formula  space group  case  functional  remark  result
Ta2AsP  Imm2  -  rev-vdW-DF2  doubtful: the average over energy may be far from the value at the Fermi level itself, and can even change the other way  average DOS within approximately ±0.4 eV of the Fermi level 0.199 states/eV per atom
tetragonal Nb2CN  No. 123  -  DFT (PBEsol)  doubtful: it includes the strain energy of another functional's geometry  energy relative to the composition-weighted average of NbC and NbN in their Fm-3m forms -9.180 meV per atom
HfTeSe  -  sheet  DFT (PBE)  -  lattice constant a 3.861 Å; average nearest-neighbor distance ⟨dNN⟩ 2.757 Å; vertical distance between the top and bottom atoms 3.692 Å; average distance from Se to its 3 nearest neighbors 2.692 Å; average distance from Te to its 3 nearest neighbors 2.895 Å
trigonal Co2NiSi6  No. 164  (11-20)-oriented surface, 3.8 Å thin film  DFT (PBEsol)  -  surface formation energy 1.8 J/m^2
hexagonal close-packed ruthenium  -  neutral vacancy, relative to the pure elements, supercell of 36 atoms  SevenNet-l3i5 (machine-learned potential)  -  ΔEf 1.6 eV
OsO2  P42/mnm  V substituting for Os, 1 in 8  DFT (PBEsol)  -  average DOS within approximately ±0.4 eV of the Fermi level 0.715 states/eV per atom
monoclinic Si3GeC2  No. 6  -  r2SCAN meta-GGA  doubtful: it includes the strain energy of another functional's geometry  formation enthalpy 0.3 eV per atom
Sc3AlN4  P-43m  neutral N vacancy, 32-atom cell  r2SCAN meta-GGA  -  total magnetization of the cell 1 Bohr magnetons; maximum local spin moment 0.096 Bohr magnetons
monoclinic AuAlSb4O12  No. 10  neutral antisite Al on the Sb sublattice (site 1 of 2), simulation box of 36 atoms  DFT (PBE)  -  mean outward relaxation of the nearest neighbours around the defect -0.043 Å; maximum change in position of a host atom 0.518 Å
rhombohedral barium carbonate  No. 160  (11-20)-oriented surface, 5.4 Å thin film  DFT (PBE)  -  electron affinity 1.3 eV
hexagonal TiNbAlC  No. 187  N-for-C substitution, doped with 25% nitrogen  rev-vdW-DF2  -  average DOS within approximately ±0.4 eV of the Fermi level 0.371 states/eV per atom
tetragonal LaNiBN  No. 129  -  AM05  -  average DOS within approximately ±0.4 eV of the Fermi level 0.426 states/eV per atom
trigonal Cu2InGaO4  No. 164  (10-10)-oriented surface, 13.6 Å thin film  PBE+U  doubtful: it includes the strain energy of another functional's geometry  surface formation energy 0.4 J/m^2
hexagonal Sc2Al  No. 194  (11-20)-oriented surface, 4.9 Å thin film  LDA (VWN)  -  average DOS within approximately ±0.2 eV of the Fermi level 1.928 states/eV per atom
orthorhombic K2AuP  No. 63  -  PBE+D3(BJ)  -  formation enthalpy -0.5 eV per atom
orthorhombic YSc2AlGa2N6  No. 25  -  RPBE  doubtful: it includes the strain energy of another functional's geometry  formation enthalpy -1.0 eV per atom
PbHgS2  R3m  (11-20) surface, 8.2 Å film  HSE06@PBE  -  calculated direct gap Eg,dir 2.366 eV
orthorhombic In5P3Sb2  No. 44  (100)-oriented surface, 6.5 Å thin film  r2SCAN+D3(BJ)  -  ionization energy 5.2 eV
YSn3  Pm-3m  (111) surface, 10.6 Å film  DFT-LDA  -  average nearest-neighbor distance ⟨dNN⟩ 3.108 Å; separation of the film's two opposite outermost atomic planes 8.121 Å; shortest interatomic contact 3.062 Å
hexagonal titanium aluminide  No. 187  W-for-Ti substitution, 1 out of 18  MACE-MPA-0 (machine-learned potential)  -  ΔE_sub 0.3 eV
MnP-type nickel monosilicide  -  (100)-oriented surface, 10.2 Å thin film  DFT-LDA  -  average DOS within approximately ±0.2 eV of the Fermi level 0.433 states/eV per atom
L10 NiPd  No. 123  -  DFT (PBE)  -  elastic stiffness constant C12 110.6 GPa; elastic stiffness constant C13 153.7 GPa; elastic stiffness constant C33 219.3 GPa; elastic stiffness constant C44 103.9 GPa; maximum local spin moment 0.774 Bohr magnetons; Voigt-Reuss-Hill Poisson ratio ν_VRH 0.327
clinopyroxene MgGeO3  C2/c  (001) surface, 10.3 Å film  DFT (PBE)  -  electron affinity 4.5 eV
Al2PAs  R3m  (11-20) surface, 7.9 Å film  HSE06@PBE  -  calculated electronic band gap 2.0 eV
MnCo3Pt2Ni2  C2/m  -  DFT (PBEsol)  -  average DOS within approximately ±0.4 eV of the Fermi level 1.115 states/eV per atom; spin polarization ratio near the Fermi energy -39.83 %; maximum local spin moment 3.103 Bohr magnetons
Zr2Si3Ge5  I-4m2  -  DFT (PBEsol)  -  average DOS within approximately ±0.4 eV of the Fermi level 0.539 states/eV per atom
zinc blende ZnO  -  (110)-oriented surface, 6.5 Å thin film  PBE+D4  doubtful: it includes the strain energy of another functional's geometry  surface formation energy 1.1 J/m^2
monoclinic ScIn4GaN6  No. 12  neutral N interstitial, relative to the pure elements, supercell of 24 atoms  MACE-MPA-0 (machine-learned potential)  -  ΔEf 2.1 eV
rhombohedral Sn2GeSi  No. 160  (11-20)-oriented surface, 8.6 Å film with H-terminated surfaces  DFT-LDA  -  ionization energy 4.5 eV
Al10Sb5PAs4  P1  neutral Al interstitial, 40-atom cell, from the pure elements  SevenNet-0 (machine-learned potential)  -  ΔEf 1.5 eV
InGaSSe  R3m  sheet, 1 layer  rev-vdW-DF2  doubtful  ionization energy 6.1 eV
MgAl2N2  R-3m  (11-20) surface, 6.1 Å film  DFT (PBE)  -  calculated electronic band gap 0.9 eV